Calculated properties

Task: estimate the DFT (r2SCAN) result for CrZr31O15N33 (space group P1).
Answer: energy above the convex hull of competing phases 36 meV/atom and cohesive energy (E_coh) 7.05 eV/atom

Q: What does DFT (r2SCAN) give for Zn6Al10B (space group R3m)?
A: The energy above the convex hull of competing phases is 116 meV/atom, the cohesive energy (E_coh) is 2.89 eV/atom and the density of states at the Fermi level is 0.35 per eV per atom.

Q: What does DFT (r2SCAN) give for Ba4TiTe2O12 (space group R-3m)?
A: The energy above the convex hull of competing phases is 80 meV/atom.

Q: What does DFT (r2SCAN) give for orthorhombic AuTa2B (space group Cmcm)?
A: The energy above the convex hull of competing phases is 75 meV/atom and the density of states at the Fermi level is 0.48 per eV per atom.

Q: What does DFT (r2SCAN) give for triclinic IrCu6O8 (space group P-1)?
A: The energy above the convex hull of competing phases is 105 meV/atom and the density of states at the Fermi level is 0.13 per eV per atom.

Task: estimate the r2SCAN+rVV10 result for tetragonal SnIn2Mg3Te8 (space group P-4).
Answer: energy above the convex hull of competing phases 50 meV/atom

Q: What does DFT (r2SCAN) give for monoclinic AlAu6Ta2 (space group C2/m)?
A: The energy above the convex hull of competing phases is 28 meV/atom and the density of states at the Fermi level is 0.18 per eV per atom.

Task: estimate the DFT (r2SCAN) result for Ti2CuHg (space group P4mm) (remark: with spin-orbit coupling).
Answer: energy above the convex hull of competing phases 34 meV/atom